Task: estimate the MACE-MPA-0 (machine-learned potential) result for monoclinic SrTi3O7 (P21/m) (+2% strain along the [100] axis, no transverse cell relaxation).
Answer: elastic strain energy 2.167 meV atom⁻¹ and σ (uniaxial, tension positive) 2.621 GPa

Q: What does GGA-PBEsol give for orthorhombic Cr2Ir (Cmcm) (biaxial ε∥ = -3%, (001) plane)?
A: The elastic strain energy is 26.28 meV atom⁻¹ and the average in-plane stress (tensile positive) is -14.34 GPa.

Q: What does r2SCAN50 give for orthorhombic In3GaAs4 (Amm2) (ε_biax = +4.5% in the (001) plane, all other strains zero)?
A: The elastic strain energy is 55.29 meV atom⁻¹ and the average in-plane stress (tensile positive) is 6.337 GPa.

Task: estimate the rVV10 result for C7H3ClN2O2 (P-1) (+2.25% biaxial strain in the (001) plane).
Answer: elastic strain energy 0.650 meV atom⁻¹ and average in-plane stress (tensile positive) 0.359 GPa

Q: What does SevenNet-0 (machine-learned potential) give for orthorhombic Sn4S3Te (Amm2) (ε_biax = +1.6% in the (100) plane, all other strains zero)?
A: The elastic strain energy is 3.000 meV atom⁻¹ and the average in-plane stress (tensile positive) is 1.019 GPa.

Task: estimate the PET-OMat-S (machine-learned potential) result for Ga2Si2O7 (C2/m) (-3.6% uniaxial strain along [001]).
Answer: elastic strain energy 9.748 meV atom⁻¹ and σ (uniaxial, tension positive) -7.799 GPa

Q: What does PET-OMat-S (machine-learned potential) give for monoclinic Zr2PtNiSi4 (Pm) (biaxial ε∥ = +3%, (100) plane)?
A: The elastic strain energy is 13.80 meV atom⁻¹ and the average in-plane stress (tensile positive) is 4.787 GPa.

Task: estimate the MACE-MPA-0+D3(BJ) (machine-learned potential) result for chalcopyrite AgGaS2 (I-42d) (+1.6% biaxial strain in the (100) plane).
Answer: elastic strain energy 1.590 meV atom⁻¹ and average in-plane stress (tensile positive) 0.761 GPa

Task: estimate the r²SCAN result for trigonal In3AlP2Sb2 (P3m1) (ε_biax = +1% in the (10-10) plane, all other strains zero).
Answer: elastic strain energy 2.311 meV atom⁻¹ and average in-plane stress (tensile positive) 1.284 GPa

Task: estimate the PET-MAD-S 1.6+D3(BJ) (machine-learned potential) result for rhombohedral C4Si (R3m) (+2.4% uniaxial strain parallel to [0001]).
Answer: elastic strain energy 11.90 meV atom⁻¹ and σ (uniaxial, tension positive) 21.10 GPa

Task: estimate the GGA-PBEsol result for cubic Mg6GeO8 (Fm-3m) (biaxial ε∥ = -0.8%, (001) plane).
Answer: elastic strain energy 1.299 meV atom⁻¹ and average in-plane stress (tensile positive) -2.429 GPa

Q: What does GGA-PBEsol give for orthorhombic LaSO (Cmce) (ε_biax = -3.6% in the (010) plane, all other strains zero)?
A: The elastic strain energy is 37.44 meV atom⁻¹ and the average in-plane stress (tensile positive) is -9.374 GPa.

Q: What does SevenNet-l3i5 (machine-learned potential) give for chalcopyrite CdSnP2 (I-42d) (-3% biaxial strain in the (001) plane)?
A: The elastic strain energy is 11.02 meV atom⁻¹ and the average in-plane stress (tensile positive) is -2.245 GPa.

Task: estimate the GGA-PBEsol result for tetragonal LaLuV2O8 (I-4m2) (ε_biax = -2.4% in the (100) plane, all other strains zero).
Answer: elastic strain energy 19.49 meV atom⁻¹ and average in-plane stress (tensile positive) -9.570 GPa

Task: estimate the EAM (force field) result for cubic Au3Cu (Pm-3m) (biaxial ε∥ = +2%, (110) plane).
Answer: elastic strain energy 7.155 meV atom⁻¹ and average in-plane stress (tensile positive) 3.596 GPa

Task: estimate the PET-OMat-S (machine-learned potential) result for trigonal Ti3Pt2NiSi3 (P3m1) (-1% uniaxial strain parallel to [11-20]).
Answer: elastic strain energy 0.993 meV atom⁻¹ and σ (uniaxial, tension positive) -1.955 GPa

Q: What does PET-OMat-S (machine-learned potential) give for tetragonal Zn2VSe4 (I-4) (biaxial ε∥ = +2.4%, (001) plane)?
A: The elastic strain energy is 3.921 meV atom⁻¹ and the average in-plane stress (tensile positive) is 1.028 GPa.

Q: What does MACE-MPA-0 (machine-learned potential) give for orthorhombic BaYAgSe3 (Cmcm) (biaxial ε∥ = +1%, (001) plane)?
A: The elastic strain energy is 1.578 meV atom⁻¹ and the average in-plane stress (tensile positive) is 0.900 GPa.

Q: What does PET-MAD-S 1.6 (machine-learned potential) give for orthorhombic YNi2B2 (Fddd) (+2% strain along the [001] axis, no transverse cell relaxation) (remark: doubtful: it relaxed to a cell whose proportions differ from the given one's by over 8%)?
A: The elastic strain energy is 3.078 meV atom⁻¹ and the σ (uniaxial, tension positive) is 3.803 GPa.

Task: estimate the HSE result for U3Si (I4/mcm) (+1.6% biaxial strain in the (100) plane).
Answer: elastic strain energy 10.23 meV atom⁻¹ and average in-plane stress (tensile positive) 5.291 GPa

Task: estimate the BEEF-vdW result for Mg2Hg6S5Se3 (P3m1) (+2.4% biaxial strain in the (11-20) plane).
Answer: elastic strain energy 6.121 meV atom⁻¹ and average in-plane stress (tensile positive) 1.517 GPa

Task: estimate the MACE-MPA-0 (machine-learned potential) result for orthorhombic Zr3Se (Cmcm) (+4.5% strain along the [010] axis, no transverse cell relaxation).
Answer: elastic strain energy 21.54 meV atom⁻¹ and σ (uniaxial, tension positive) 6.784 GPa

Task: estimate the DFT-LDA result for hexagonal lithium antimonide (P63/mmc) (biaxial ε∥ = +2.4%, (0001) plane).
Answer: elastic strain energy 6.334 meV atom⁻¹ and average in-plane stress (tensile positive) 2.186 GPa

Task: estimate the MACE-MPA-0 (machine-learned potential) result for Sn3Ge2Si7 (P3m1) (+1% biaxial strain in the (11-20) plane).
Answer: elastic strain energy 1.911 meV atom⁻¹ and average in-plane stress (tensile positive) 1.240 GPa

Q: What does MACE-MPA-0 (machine-learned potential) give for monoclinic MgSn5Se6 (C2/m) (+3.6% shear deformation between [100] and [010])?
A: The elastic strain energy is 2.050 meV atom⁻¹ and the shear stress is 0.676 GPa.

Task: estimate the SG4 result for tetragonal aluminum telluride (I41md) (+2.4% uniaxial strain parallel to [110]).
Answer: elastic strain energy 0.753 meV atom⁻¹ and σ (uniaxial, tension positive) 0.335 GPa

Task: estimate the MACE-MPA-0+D3(BJ) (machine-learned potential) result for 51R-silicon carbide (+3.6% strain along the [0001] axis, no transverse cell relaxation).
Answer: elastic strain energy 22.17 meV atom⁻¹ and σ (uniaxial, tension positive) 18.40 GPa

Q: What does MACE-MPA-0 (machine-learned potential) give for orthorhombic ZrTi2MoZn2 (Cmmm) (+1.5% uniaxial strain parallel to [001])?
A: The elastic strain energy is 1.387 meV atom⁻¹ and the σ (uniaxial, tension positive) is 1.775 GPa.

Q: What does EAM (force field) give for orthorhombic Ta3W3Mo2 (Immm) (-2.4% uniaxial strain parallel to [001])?
A: The elastic strain energy is 8.700 meV atom⁻¹ and the σ (uniaxial, tension positive) is -6.943 GPa.

Q: What does MACE-MPA-0+D3(BJ) (machine-learned potential) give for rhombohedral Mg4Zn3O7 (R-3m) (biaxial ε∥ = -3%, (0001) plane)?
A: The elastic strain energy is 19.94 meV atom⁻¹ and the average in-plane stress (tensile positive) is -11.46 GPa.

Task: estimate the PET-MAD-S 1.6 (machine-learned potential) result for orthorhombic Sr4SeTe3 (Cmmm) (-2.4% uniaxial strain parallel to [100]).
Answer: elastic strain energy 3.377 meV atom⁻¹ and σ (uniaxial, tension positive) -1.254 GPa

Task: estimate the EAM (force field) result for cubic TaMoNiAl (F-43m) (+1.5% strain along the [001] axis, no transverse cell relaxation).
Answer: elastic strain energy 1.471 meV atom⁻¹ and σ (uniaxial, tension positive) 1.994 GPa